Simulation summary

[r²SCAN+rVV10] Y-doped rocksalt AlN with 33.3% of the cation sites substituted, σ = 0, single SQS configuration, Al₃₂Y₁₆N₄₈: effective coordination number of Al = 4.7, average length of bonds to Al = 2.006 Å, effective coordination number of Y = 5.4, average length of bonds to Y = 2.327 Å, effective coordination number of N = 4.3, average length of bonds to N = 2.070 Å
[PBEsol] (La, Ta) co-doped monoclinic ZrO₂ (P21/c) with 12.5% La and 12.5% Ta on the cation sites, σ = 0, single SQS configuration, Zr₂₄La₄Ta₄O₆₄ (remark: not checked against measurements): calculated band gap (counting any defect levels) = 3.20 eV
[PBE0-D3(BJ)//ωB97X-D3(BJ)] gas-phase dissociative electron attachment e⁻ + GaH2Et → GaHEt⁻ + H (remark: not checked against measurements): thermochemical onset at 0 K = 2.27 eV
[HSE06 ΔSCF on r²SCAN+rVV10 geometries] Si(100)-(2×1):H,NH₂ with one of each on every dimer and all NH₂ along the same edge of the row, O atom (in C2H4O2; bonded to C, and to Si of the surface) of reacted acetic acid (inserted into a surface Si-Si bond), adsorbed at an areal density of 0.85/nm² (remark: not checked against measurements; other products may be lower): O 1s CLS vs. C-bonded O in gas-phase AcOH = -2.40 eV
[ωB97M-V//r²SCAN+rVV10] adsorbed WF₆ on the Si₀.₅Ge₀.₅(100)-2×1 surface with singly Cl-terminated dimers (one Cl per dimer atom), molecular adsorption, coverage 0.82 nm⁻² (remark: not checked against measurements; one random arrangement of the alloy): E_ads (negative for stable adsorption) = -0.28 eV
[optB88-vdW//r²SCAN+rVV10] amorphous RuO₂ film on Ru(0001) bearing 3.8 OH/nm² (model of the native oxide on Ru), reaction WF6 → WF5* + F* (with further changes of bonds), surface cell area 1.57 nm² (remark: r2SCAN+rVV10 missed its lab check on barriers; its electronic state is in doubt; one patch of a glass that a learned potential made): ΔETS (vs. separated reactants) = -0.48 eV
[ωB97M-V//ωB97X-D3(BJ)] gas-phase dissociation GeMe2Cl⁺ → GeMeCl + CH3⁺ (remark: not checked against measurements): reaction energy for dissociation at 0 K = 4.50 eV
[r²SCAN] amorphous In-Zn mixed oxide with a molar In-to-Zn ratio of 1:3, Zn atom (bonded to 5 O at 1.98 to 2.46 Å), pristine, quenched model 1 (remark: such values missed their lab check; a learned potential made the glass): ⁶⁷Zn quadrupolar coupling constant C_Q = 9.9 MHz, asymmetry parameter of the nuclear quadrupole interaction = 0.51
[ωB97M-V//ωB97X-D3(BJ)] the gas-phase ion-pair formation e⁻ + AlMe3(py) → AlMe2(py)⁺ + CH3⁻ + e⁻, py: pyridine (remark: not checked against measurements): thermochemical onset at 0 K = 7.98 eV
[transition-state theory on CCSD(T)//PBE0-D3(BJ) with Lindemann falloff] gas-phase reaction SiCl3N(C(CH3)(NCH(CH3)2))(CH(CH3)2) → CH3CH(CH3)NC(CH3)NC(CH3)CH3 + SiHCl3 (remark: the same calculation in ωB97M-V missed its lab check on main-group rates): log10 of the rate coefficient in s⁻¹ at 300 °C with N₂ as bath gas at 100 Pa = -8.0
[scalar-relativistic LDA] isolated system of one neutral bromine atom and one neutral cadmium atom, most stable electronic state found, E = 0 for the dissociated atoms (remark: not checked against measurements): V(r = 2.2 Å) = -1.654 eV, V(r = 2.4 Å) = -2.055 eV
[r²SCAN with semicore states] amorphous Ga-Zn mixed oxide with a molar Ga-to-Zn ratio of 5:1, Ga atom (bonded to 5 O at 1.85 to 2.09 Å), pristine, quenched model 2 (remark: such values missed their lab check; a learned potential made the glass): ⁷¹Ga quadrupolar coupling constant C_Q = -25.5 MHz
[PBE0-D3(BJ)//ωB97X-D3(BJ)] bimolecular oxidative-addition reaction between PtCl₂(CO)(g) and H₂O(g) producing PtH(OH)Cl₂(CO)(g) (remark: the same calculation in ωB97M-V missed its lab check on activation energies): enthalpy of activation at 298 K (singlet pathway, from separated reactants) = 82.2 kJ/mol
[ωB97M-V//ωB97X-D3(BJ)] the gas-phase dissociative ionization e⁻ + Hf(MeCp)2(OMe) → Hf(MeCp)(OMe) + MeCp⁺ + 2 e⁻ (remark: not checked against measurements; spin-contaminated; a ground state's spin is unsure): thermochemical onset at 0 K = 12.33 eV
[r²SCAN+rVV10] amorphous Si₄₆N₃₂C₂₆H₂₈ (SiCN:H, [H] = 21 at.%), one N2 molecule, at one cell's bottleneck, in a ring of 8 Si, 4 C and 4 N atoms, centred 1.53 Å from the nearest atom of the undisturbed glass, closest contact N to H 1.92 Å, at the transition state (remark: the glass is a bond-switching model; for the intact gas, which may also react with the glass): atoms-in-molecules (AIM) net molecular charge = -0.13 e, intramolecular bond length = 1.118 Å, maximum atomic displacement of the glass = 0.51 Å, deformation energy of the glass = 0.66 eV
[CCSD(T)//ωB97X-D3(BJ)] gaseous SbH2(vinyl), name: dihydrido(vinyl)antimony (remark: not checked against measurements): ionisation energy (vertical) = 9.29 eV, adiabatic ionization potential with rearrangement of the cation = 7.57 eV
[PBEsol ΔSCF on r²SCAN geometries] amorphous HfO₂ film with W(110) top and bottom electrodes and 6.2 × 10¹⁴ cm⁻² of extra oxygen, O atom (bonded to 3 Hf at 2.07 to 2.23 Å; 5.0 Å into the amorphous HfO2 from the electrode's outer plane) in a stack (remark: atoms' shifts narrowly missed their lab check; one small model of the interface; the stack has a lower, rebuilt form; the oxide's binding energies are probably too high): O 1s CEBE (zero at EF, scale calibrated to one measured line) = 531.09 eV
[rev-vdW-DF2//r²SCAN+rVV10] ZnMe2 adsorbed on amorphous HfO2 with 6.7 OH per nm², molecular adsorption, coverage 0.84 nm⁻² (remark: not checked against measurements; one small patch, and a learned potential made the glass): E_ads (negative for stable adsorption) = -0.57 eV
[RPBE] CuAl (C2/m), Co on Cu's site, the 2a Cu site, cell with β = 125° (remark: not checked against measurements): formation energy above that of the most favorable Co site, at the Cu-rich extreme where the formation energy of a native defect falls to zero = 0.24 eV, formation energy above that of the most favorable Co site, at the Al-rich extreme where the formation energy of a native defect falls to zero = 0.24 eV, defect formation energy relative to the lowest-energy Co site, with chemical potentials halfway between their extremes = 0.24 eV
[r²SCAN ΔSCF on r²SCAN+rVV10 geometries] bare Pnma-NiSi(010) (shortest cell edge along b), surface Si atom (bonded to 4 Ni and Si, and to S of the adsorbate; level with the adsorbate-free surface's top heavy atom; one of 2 alike) beside adsorbed atomic S, adsorbed at an areal density of 0.89/nm² (remark: its lab check passed, but had no case like this; the thin slab distorts; the surface is metastable, as it has a lower form; a bond of the surface opens): silicon 2p3/2 electron binding energy below the Fermi level after calibration against a single experimental peak = 99.55 eV, ΔEB(Si 2p3/2) relative to the substrate line = -0.01 eV, Si 2p3/2 CLS in the initial-state approximation, relative to the substrate peak = -0.01 eV, final-state contribution to the Si 2p3/2 core-level shift relative to the substrate peak = 0.00 eV
[r²SCAN-D4//ωB97X-D3(BJ)] the gas-phase ligand exchange Ni(CH2CHCH2)Cp + AlCl3 → NiCpCl + Al(CH2CHCH2)Cl2 (remark: not checked against measurements; spin-contaminated): enthalpy of the singlet transition state for step 1 of 2 relative to the separated reactants at 298 K = -28.2 kJ/mol
[r²SCAN+rVV10] 2H-WSe₂ (P63/mmc) doped on the Se site to N/(N + Se) = 6.25% (2.0×10²¹ cm⁻³), bulk layered crystal, periodic array of neutral dopants, at the undoped r2SCAN+rVV10 lattice, site symmetry 3m (remark: not checked against measurements): mean nearest-neighbour distance of nitrogen = 2.001 Å, distance of N from the ideal lattice position = 0.67 Å, ⟨dNN⟩ of the replaced atom in the pure host = 2.533 Å
[ωB97M-V/SMD//B3LYP-D4] third transition state in the aqueous cleavage of the Si-N bond of Si(NH2)2F-NHSiH3 (a cluster model of silicon nitride) by acid hydrolysis with H3O⁺, no further explicit waters, etchant at 1 mol/L, associative path; at this point: Si-N breaks: Wiberg bond index of the Si–N bond to the leaving group = 0.05, IAO net charge q(Si) of the central atom = 1.96 e, leaving-nitrogen IAO charge = -1.03 e
[r²SCAN+rVV10] isolated slab with 6 metal-atom layers built from bulk antipolar Pbca ZrO₂ in the (100) orientation, planes indexed in a 10.1 × 5.3 × 5.1 Å lattice, strained by -1.5% along both in-plane axes, bare surfaces (remark: not checked against measurements): mean bond length of surface oxygen with 2 cation neighbours = 1.99 Å, mean Bader charge of 2-coordinate oxygen at the surface = -1.24 e, mean bond length of surface oxygen with 4 cation neighbours = 2.21 Å, mean Bader charge of 4-coordinate oxygen at the surface = -1.37 e
[harmonic transition-state theory on optB88-vdW//rev-vdW-DF2] formation of cyclo[CCCH(O)CHCHCH]* and H* from cyclo[CCHCH(O)CHCHCH]* on the Ru(101̄5) facet (remark: the same calculation in rev-vdW-DF2 missed its lab check on barriers): log10 of the forward rate coefficient in s⁻¹ at 200 °C = 10.6, log10 of the forward rate coefficient in s⁻¹ at 300 °C = 11.1, log10 of the forward rate coefficient in s⁻¹ at 400 °C = 11.4, lg(k_rev/s⁻¹) at 300 °C, site-normalised, unit coverages = 6.6
[r²SCAN] amorphous mixed oxide of indium, gallium and zinc in the atomic proportions 2:1:1, Zn atom (bonded to 5 O; 2.62 Å from the defect) at an O vacancy holding one H (charge +1; as H on metal; the missing O was bonded to 2 In and 1 Ga; nearest metals In at 2.1 Å, In at 2.4 Å, Zn at 2.6 Å, Ga at 2.7 Å and Zn at 3.1 Å) (remark: not checked against measurements; a learned potential made the glass; without the cell's charged background, about 0.2 eV higher per unit of positive charge; with the core hole its sign may differ): Zn 1s BE shift (initial state only) vs. mean Zn BE of the defect-free film = 0.30 eV, initial-state ΔBE(Zn 1s) vs. the same atom without the defect = 0.13 eV
[rev-vdW-DF2] AlCl₃ adsorbed on the clean Au(111) surface, molecular adsorption, coverage 0.86 nm⁻² (remark: the real surface's reconstruction is left out): d_min(Al_ads-Au_surf) = 2.52 Å
[ωB97M-V//ωB97X-D3(BJ)] gas-phase reaction TaO₂F⁻ → TaOF⁻ + O (remark: not checked against measurements): reaction energy for dissociation at 0 K = 7.69 eV
[HSE06 on r²SCAN geometries] low-density amorphous InGaZnO₄ (4.75 g/cm³), O atom (bonded to 1 In, 1 Ga and 2 Zn; to 1 In, 1 Ga and 1 Zn without the defect; 3.09 Å from the defect) at interstitial H (charge -1; as H on metal; nearest metals Ga at 1.6 Å, In at 2.6 Å, Zn at 2.7 Å, In at 3.4 Å and Ga at 3.6 Å) (remark: such values missed their lab check; a learned potential made the glass; usually not the lowest form at this charge): oxygen-17 quadrupolar coupling C_Q = 3.00 MHz
[r²SCAN on r²SCAN+rVV10 geometries] unsupported (001) nanosheet comprising 2 cationic layers of orthorhombic Pca21-Hf₀.₅Zr₀.₅O₂, polar axis c, Hf and Zr in alternate planes, 1×2 cell, with 1 × (O²⁻ added on the positive face and O²⁻ taken off on the negative face) per 53 Å² cell, faces named by its polarization as cut (remark: not checked against measurements; the film left that phase as it relaxed, and what it became depends on the search): slab energy in excess of the bulk crystal divided by the total area of both surfaces = 1.227 J m⁻², excess energy over the monoclinic bulk crystal (space group P21/c) = 1068.3 meV per cation, E_vac(P+ face) − E_vac(P− face) = 0.00 eV
[PBE0-D3(BJ) on r²SCAN+rVV10 geometries] amorphous Si3N4, one N2 molecule, at one cell's lowest site, centred 2.52 Å from the nearest atom of the undisturbed glass, closest contact N to N 2.39 Å (remark: not checked against measurements; a learned potential made the glass; for the intact gas, which may also react with the glass): solution energy (relative to the free gas, negative if bound) = 1.11 eV
[r²SCAN+rVV10] Mo(110) whose terrace holds 8.0 F atoms per nm², etch step *MoF3 + *F → MoF4(g) (the Mo is an adatom, and takes F from the terrace), 1.12 nm² supercell (remark: not checked against measurements): E_rxn to the adsorbed product state = -0.23 eV